Computed values

Calculations on cubic HgInCl (F-43m, #216) with SevenNet-l3i5 (machine-learned potential) yield a formation energy of -0.37 eV per atom.

Calculations on rhombohedral Zr2CO (R-3m, #166) (at 4 GPa) with r2SCAN yield a basal-plane resistivity scaling figure of merit (ρ_0λ) of 9.276 10⁻¹⁶ Ω m² and a ρλ product along [001] of 28.69 10⁻¹⁶ Ω m².

Calculations on tetragonal Ba2LaNdN2 (P4mm, #99) with PBEsol yield an electronic DOS in a window of about ±0.4 eV centered on the Fermi energy of 1.541 states/eV per atom, a spin polarization P close to the Fermi level of 55.21 % and a maximum spin magnetic moment on a single atom of 2.733 μ_B.

With PBEsol, we obtain for Mg3Rh2Ni (Cmmm) a lowest zone-center optical phonon frequency (negative if imaginary) of 78.10 cm^-1, an electron-phonon coupling constant λ of 0.140 and an electron mean free path at 300 K of 18.20 nm.

With LDA, we obtain for cubic KNa2P (Fm-3m, #225) an incompressibility of 29 GPa.

With r2SCAN+D3(BJ), we obtain for orthorhombic ordered Mg0.5Hg0.25Zn0.25Te (Pmm2, #25) (under biaxial strain of -0.8% in the (100) plane) a cell volume per atom of 31.9 A^3/atom.

Calculations on Cs2SnHgCl6 (R-3) with PBEsol yield a reciprocal of the direction-averaged inverse hole effective mass of 0.483 m₀.

With PBEsol, we obtain for monoclinic LaInSe2 (P2_1, #4) (remark: doubtful: it relaxed to a cell whose proportions differ from the given one's by over 8%; without LO-TO splitting) a top zone-centre optical mode of 196 cm^-1.